Simulation summary

Rb4AuICl2 (space group No. 10)
functional: DFT (r2SCAN)
calculated widest DOS gap near the Fermi level EF: 3.585 eV
calculated HOMO-LUMO gap: 3.585 eV

MgNb2Rh3 (space group No. 123), (101) facet, film 11.2 angstroms in thickness
functional: DFT (r2SCAN)
specific surface energy: 2.14 J/m^2